First-principles data

crystal  symmetry  system  functional  remark  result
Mo atom inserted into amorphous As2Se3  -  charge +3, Fermi level at mid-gap, mean over cells' lowest sites  DD-PBE0 on r2SCAN geometries  not checked against measurements; a learned potential made the glass; the guest binds to a flaw of the glass in some cells  solution energy referenced to the isolated Mo atom -4.29 eV
extra Y atom in amorphous SiOₓ with x = 1.5  -  charge +2, Fermi level at mid-gap, mean over cells' lowest sites  r2SCAN+rVV10 on r2SCAN geometries  not checked against measurements; the glass is a bond-switching model; the glass settled further in some cells; charge or spin leaves the guest in some cells  solution energy with respect to elemental bulk Y 1.04 eV; solution energy referenced to the isolated Y atom -3.29 eV
an extra Ru atom in amorphous As2Se3  -  charge +3, Fermi level at mid-gap, mean over cells' lowest sites  DD-PBE0 on r2SCAN geometries  not checked against measurements; a learned potential made the glass; charge or spin leaves the guest in some cells; an electronic state is unsure; the guest binds to a flaw of the glass in some cells  solution energy referenced to the isolated Ru atom -4.18 eV
an extra Y atom in hydrogenated amorphous silicon carbide (SiC:H) with 42% H  -  charge 0, mean over cells' lowest sites  r2SCAN+rVV10 on r2SCAN geometries  not checked against measurements; the glass is a bond-switching model; charge or spin leaves the guest in some cells  solution energy with respect to elemental bulk Y 0.47 eV; solution energy referenced to the isolated Y atom -3.86 eV
Ru-Al compound Ru2Al3  I4/mmm  B bound to the Ru vacancy, B next to 4 Ru and 1 Al, one Al atom moved from its own site to a site of Ru, including the vacancy's formation, B taken from B2H6 with release of H2, removed Ru referred to the pure element  RPBE on rescaled r2SCAN geometries  not checked against measurements  solution energy E_sol excluding zero-point energy 2.30 eV; ZPE-corrected solution energy (ZPE from r2SCAN) 1.97 eV
molybdenum mononitride  Pnma  substitutional Ga impurity at the N site (GaN), rich limits set by the pure elements or spontaneous vacancies, ignoring other compounds  r2SCAN  not checked against measurements; the perfect host can distort, which makes this less sure  dissolution energy of Ga from bulk Ga (Mo-rich) 4.61 eV; dissolution energy of Ga from bulk Ga (N-rich) 5.64 eV
TiAl3  I4/mmm  interstitial S, most stable site, S next to 2 Ti and 4 Al, S taken from S2 gas  r2SCAN  not checked against measurements  solution energy E_sol excluding zero-point energy 1.41 eV; ZPE-corrected solution energy 1.45 eV
ruthenia  P42/mnm  S bound to the O vacancy, S next to 3 Ru and 1 O, including the vacancy's formation, S taken from H2S with release of H2, removed O referred to the pure element  r2SCAN+rVV10 on rescaled r2SCAN geometries  not checked against measurements; run without spin, though r2SCAN would give the crystal moments  solution energy E_sol excluding zero-point energy 3.12 eV; ZPE-corrected solution energy (ZPE from r2SCAN) 3.06 eV
dinickel silicide  Pnma  B bound to the Si vacancy, B next to 9 Ni, including the vacancy's formation, B taken from B2H6 with release of H2, removed Si referred to the pure element  r2SCAN+rVV10 on rescaled r2SCAN geometries  not checked against measurements  solution energy E_sol excluding zero-point energy 1.32 eV; ZPE-corrected solution energy (ZPE from r2SCAN) 0.95 eV
Ta2N  P-31m  B trapped at a vacancy of N, the lowest of the inequivalent N sites, B next to 6 Ta, including the vacancy's formation, B taken from B2H6 with release of H2, removed N referred to the pure element  r2SCAN  not checked against measurements  solution energy E_sol excluding zero-point energy 1.38 eV; ZPE-corrected solution energy 1.07 eV
ruthenium monoaluminide  Pm-3m  substitutional Ca impurity at the Ru site (CaRu)  PBEsol on r2SCAN geometries  not checked against measurements  solution energy of Ca relative to bulk Ca and bulk Ru 2.37 eV
rhodium monosilicide  Pnma  S bound to the Si vacancy, S next to 6 Rh and 2 Si, including the vacancy's formation, S taken from S2 gas, removed Si referred to the pure element  r2SCAN+rVV10 on rescaled r2SCAN geometries  not checked against measurements  solution energy E_sol excluding zero-point energy 0.58 eV; ZPE-corrected solution energy (ZPE from r2SCAN) 0.61 eV